Computed values

We ran PBEsol on S diffusion along the symmetrical [1-10] tilt boundary (Σ = 3, (111) boundary plane) in face-centred cubic Ir (remark: the same calculation in r2SCAN missed its lab check; the defect probably lies lower away from the boundary) and found that its energy of the S interstitial or interstitialcy above the most stable state of S there is 2.60 eV.